Computed values

1. Na2Li2TiO4 (C2/m): DFT (r2SCAN) (remark: doubtful) conduction-band effective mass 1.90 m0